Simulation summary

Q: What does OFR2 give for BaSrCaTaO₆ [Cm] (remark: doubtful: it includes the strain energy of another functional's geometry)?
A: The mixing energy relative to Ba₂CaTaO₆ and Sr₂CaTaO₆ in the C2/m structure is 4.022 meV per atom.